Calculated properties

| Crystal | Symmetry | System | Functional | Remark | Ballistic conductance per width [G₀/nm] | Ballistic conductance per cross-sectional area [×10¹⁵ S/m²] | Ratio to the bulk's ballistic conductance per area | Ratio to the bulk's conductivity (at the same constant relaxation time) |
|---|---|---|---|---|---|---|---|---|
| TaN | Fm3̄m | suspended (111)-oriented film, 0.38 nm in thickness,, 3 atomic layers thick, Ta-terminated top and bottom, current in the [101̄] direction at 300 K | PBEsol on rescaled r2SCAN geometries | not checked against measurements | 5.37 | 1.10 | 0.659 | 0.410 |